- a-InZnO (In:Zn = 1:1), Zn atom (bonded to 4 O at 1.90 to 2.01 Å), pristine, quenched model 3: HSE06 on r2SCAN geometries (remark: such values missed their lab check; a learned potential made the glass) C_Q(⁶⁷Zn) -16.8 MHz
- Cu in the symmetric tilt Σ3(112)/[1-10] GB of fcc Ir, one solute per 0.72 nm² of boundary area: RPBE (remark: only its sign in r2SCAN was checked against measurements) change in ideal work of separation per segregant atom, Rice-Wang thermodynamic model, segregant at its most favourable site on either fracture surface (negative if embrittling) -0.72 eV
- cleavage of the SnCl₃–SiH₃O bond in gas-phase SnCl₃(OSiH₃): r2SCAN-D4//ωB97X-D3(BJ) (remark: not checked against measurements) bond cleavage energy at 0 K 3.54 eV
- parallel bilayer of WS2 with its upper layer shifted 5/12 of the cell's long diagonal from AbA AbA stacking, at +1% biaxial strain, sites lettered from the bottom, anions in capitals, AbA BcB is at 1/3: r2SCAN+rVV10 (remark: not checked against measurements) relative stacking energy (AbA BcB set to zero) 8.20 meV per unit cell, interlayer spacing d (between the facing atomic planes) 3.183 Å, electrostatic potential difference (vacuum above minus vacuum below) -35.9 mV